First-principles data

## one O₂ molecule on a free-standing h-BN sheet one atomic layer thick with a hole made by removing one N atom and its three nearest neighbours, its 6 edge atoms each bearing a single H, in the van der Waals well
RPBE-D3(0) on r2SCAN+rVV10 geometries results
net spin moment: 2 μB

## interstitial O near the interface of SiO₂ with the polar 4H-SiC faces, (0001) and (000-1), interface 1 of SiO₂ on Si-face 4H-SiC (0001), 4.6 Å into the 4H-SiC, coordinated by 1 C and 1 Si in charge state 0 and by 3 Si in charge state -2
HSE06 results
remark: one site in one model
net spin moment (charge state 0): 0.00 μB
length of the O atom's shortest bond, to C (charge state 0): 1.393 Å
intrinsic atomic orbital (IAO) charge of the O atom (charge state 0): -0.67 e